DFT results

| formula | symmetry | system | functional | remark | result |
|---|---|---|---|---|---|
| amorphous phase of In-Ga-Zn-O with 2:1:2 cation stoichiometry | - | O atom (of a hydroxyl; neighbours Zn at 1.99 Å (which has 4 O), Ga at 2.05 Å (6 O), Zn at 2.08 Å (5 O); H at 0.969 Å; 0.97 Å from the defect) at interstitial H (charge +1; as a hydroxyl; nearest metals Zn at 2.3 Å, Ga at 2.5 Å, Zn at 2.5 Å, In at 2.7 Å and Ga at 2.9 Å) | r2SCAN with a full core hole | such values missed their lab check; a learned potential made the glass | defect-induced shift of the same atom's O K-edge onset 1.05 eV; O K-edge absorption centroid shift relative to the same atom without the defect 0.79 eV |
| monoclinic ZrO2 | P21/c | La on Zr's site next to Si on Zr's site, charge 0, spin 1/2, about C1 symmetry, nucleus: Si with 4 O at 1.63 to 1.69 Å, part of the defect, 3.07 Å from the atom with the most spin | DD-PBE0 on HSE06 geometries | a lower, rearranged state exists; the isotropic part lacks core polarization | ²⁹Si isotropic hyperfine coupling constant 9.50 MHz; b(²⁹Si) (A∥ = a + 2b) -0.42 MHz |
| zinc-blende boron monoarsenide | - | substitutional Be on the B site (Be_B), charge -1, atom: As with 3 B at 2.06 Å and 1 Be at 2.13 Å, 2.1 Å from the defect | r2SCAN ΔSCF | such values missed their lab check; one k-point can split like atoms by about 0.3 eV | EB(As 3d) − EB(As 3d, perfect crystal) -1.04 eV; initial-state contribution to the As 3d core-level shift relative to the perfect crystal -1.08 eV; final-state relaxation contribution to the As 3d BE shift from the perfect-lattice value 0.04 eV |
| trigonal divanadium nitride | P-31m | B trapped at a vacancy of V, B next to 1 N | r²SCAN | rough, from a coarse k-mesh | defect relaxation volume -0.4 Å^3 |
| rutile tin(IV) oxide | P42/mnm | substitutional Au on the Sn site (Au_Sn), net spin 0 μB at charge +1 and 1 μB at charge 0 | DD-r2SCAN + one-dimensional multiphonon theory with HSE06 coupling | from an extrapolated curve; such values missed their lab check badly, and real capture can be far faster | σn (direct multiphonon, 300 K, q = +1) 6.9e-15 cm² |
| a-ZrO2/a-SiO2 interface with a nearby oxygen vacancy | - | 4.7 Å into the amorphous ZrO2 from interface 2, at a site bonded to 2 Zr, Fermi level at the VBM of amorphous ZrO2, against O2 molecules | HISS | one site in one model; includes a wider rearrangement of the stack; not converged with the cell's size; an unsure charge correction; a lower structure may be missing; not checked against measurements | ΔEf, charge state +2 -3.26 eV |
| reaction Rh(C2H4)2(Cp)* → Rh(cyclo[CCHCHCHCH])(C2H4)2* + H* on Rh(211) precovered with 11.2 H per nm² | - | 1.78 nm² cell | optB88-vdW//rev-vdW-DF2 | the same calculation in rev-vdW-DF2 missed its lab check on clean surfaces' barriers; an adsorbate's ring lies on the surface, and has nearly left its metal; an adsorbed state may be short-lived | forward barrier Ea,fwd, referenced to the adsorbed reactant 0.75 eV |
| ordered Hf0.5Zr0.5O2 | Pc | pair made of substitutional F on the O site and substitutional W on the Hf site (F_O–W_Hf), polar orthorhombic phase, Hf and Zr in alternate (001) planes, charge +1, spin 1, on the O site with 2 Hf and 1 Zr at a mean 2.11 Å, about C1 symmetry, nucleus: F with 1 W at 2.14 Å, 1 Hf at 2.29 Å and 1 Zr at 2.31 Å, part of the defect, 2.14 Å from the atom with the most spin | HSE | in a test radical the isotropic part was over 25% off the all-electron value | smallest-magnitude ¹⁹F HFC tensor principal component -14.2 MHz; intermediate-magnitude principal value of the ¹⁹F hyperfine tensor 19.9 MHz; principal fluorine-19 hyperfine coupling of greatest magnitude 22.5 MHz; core-electron contribution A1c to the ¹⁹F Fermi contact term -6.40 MHz |
| c-boron nitride | - | pair made of substitutional C on the B site and a B vacancy defect (C_B–Vac_B), charge -1, spin 1/2, about Cs symmetry, nucleus: N with 3 B at 1.47 to 1.48 Å, 2.75 Å from the atom with the most spin, mean of 2 alike | r2SCAN on HSE06 geometries | in a test radical the isotropic part was over 25% off the all-electron value | isotropic part of the nitrogen-14 hyperfine tensor 13.3 MHz; axial part b of the ¹⁴N hyperfine interaction (A∥ = a_iso + 2b) 5.71 MHz |
| cubic rhodium aluminide | Pm-3m | randomly placed Si atoms on Al sites, 2.8 per 100 lattice sites, or 6% of the Al sites, atoms at rest, averaged over directions | LDA + Kubo-Greenwood on PBEsol geometries | the extrapolation to zero broadening is over 20% unsure | electrical resistivity in the T → 0 limit 5.1 uOhm cm; residual electrical resistivity normalized by defect concentration 1.8 μΩ cm per % of sites |
| a-Ga-Zn-O (cation ratio Ga:Zn = 1:2) | - | O atom (bonded to 2 Ga and 2 Zn at 1.89 to 2.06 Å), defect-free, quenched sample 3 | LAK on r2SCAN geometries | such values missed their lab check; a learned potential made the glass | ¹⁷O quadrupolar coupling constant C_Q -1.38 MHz |
| O(2×1)/W(110) with threefold-hollow adsorption at θ_O = 0.5 | - | surface W atom (bonded to O and 10 W, and to C of the adsorbate; 1.1 Å below the adsorbate-free surface's top heavy atom; one of 2 alike) beside the adsorbed product of the step AlMe3 → AlMe2* + Me*, coverage 0.88 per nm² | r2SCAN ΔSCF on r2SCAN+rVV10 geometries | its lab check passed, but had no case like this; the product may have lower forms | W 4f7/2 binding energy (referenced to the Fermi level, calibrated to one measured line) 31.58 eV; ΔEB(W 4f7/2) relative to the substrate line 0.19 eV; initial-state part of BE(W 4f7/2) − BE(substrate W 4f7/2) 0.28 eV; W 4f7/2 XPS shift due to final-state effects, measured from the substrate's own peak -0.09 eV |